{"compound": "carobbiite (KF)", "system": "(1 1 0) facet, 9.4 Å film", "method": "LDA", "remark": "doubtful: it includes the strain energy of another functional's geometry", "surface energy per unit area [J/m^2]": 0.55}
{"compound": "molybdenum cobalt sulfide Mo2CoS4", "space_group": "C2/m", "system": "(1 0 0) facet, 16.6 Å film", "method": "PBEsol", "surface energy per unit area [J/m^2]": 2.64}
{"compound": "Bi1 Se1 Te1 Tl1", "space_group": "R3m", "system": "(11-20) facet, 8.7 Å film", "method": "LDA", "surface energy per unit area [J/m^2]": 0.43}
{"compound": "calcium zirconium antimonide CaZrSb2", "space_group": "R-3m", "system": "(11-20) facet, 8.4 Å film", "method": "SevenNet-0 (machine-learned potential)", "surface energy per unit area [J/m^2]": 0.73}
{"compound": "palladium nickel germanide PdNiGe2", "space_group": "Pmc2_1", "system": "(0 1 0) facet, 17.8 Å film", "method": "r²SCAN", "remark": "doubtful: it includes the strain energy of another functional's geometry", "surface energy per unit area [J/m^2]": 1.55}
{"compound": "MoPt2-type VPt2", "space_group": "Immm", "system": "(001) surface, 12.6 Å film", "method": "PBE", "surface energy per unit area [J/m^2]": 2.20}
{"compound": "rutile WO2", "space_group": "P42/mnm", "system": "(001) surface, 6.8 Å film", "method": "PBE", "surface energy per unit area [J/m^2]": 1.56}
{"compound": "Mg3ZnO4", "space_group": "R-3m", "system": "(11-20) surface, 4.5 Å film", "method": "r²SCAN", "surface energy per unit area [J/m^2]": 2.39}
{"compound": "In2GaSb3", "space_group": "P3m1", "system": "(11-20) surface, 4.5 Å film", "method": "r²SCAN", "remark": "doubtful: it includes the strain energy of another functional's geometry", "surface energy per unit area [J/m^2]": 0.37}
{"compound": "Al2 As1 Ga1 Sb2", "space_group": "Imm2", "system": "(0 1 0) facet, 6.4 Å film", "method": "rSCAN", "remark": "doubtful: it includes the strain energy of another functional's geometry", "surface energy per unit area [J/m^2]": 0.72}
{"compound": "O2 Te1", "space_group": "P4_32_12", "system": "(0 0 1) facet, 9.3 Å film", "method": "CHGNet 0.3.0 (machine-learned potential)", "surface energy per unit area [J/m^2]": 0.23}
{"compound": "O6 Pb1 Sr1 Ti1 Zr1", "space_group": "I-4", "system": "(1 0 0) facet, 8.6 Å film", "method": "revPBE", "remark": "doubtful: it includes the strain energy of another functional's geometry", "surface energy per unit area [J/m^2]": 0.86}
{"compound": "intermetallic Ir3Pt", "space_group": "P6_3/mmc", "system": "(0001) facet, 4.5 Å film", "method": "PET-MAD-S 1.6 (machine-learned potential)", "surface energy per unit area [J/m^2]": 2.13}
{"compound": "RuCuAl4", "space_group": "R-3m", "system": "(11-20) surface, 4.1 Å film", "method": "PBEsol", "surface energy per unit area [J/m^2]": 1.54}
{"compound": "niobium tungsten silicide NbWSi4", "space_group": "Cmmm", "system": "(1 0 0) facet, 6.9 Å film", "method": "PBEsol", "surface energy per unit area [J/m^2]": 2.41}
{"compound": "intermetallic Co2Ni3Cu2", "space_group": "R3m", "system": "(11-20) facet, 5.0 Å film", "method": "PET-OMat-S (machine-learned potential)", "surface energy per unit area [J/m^2]": 2.23}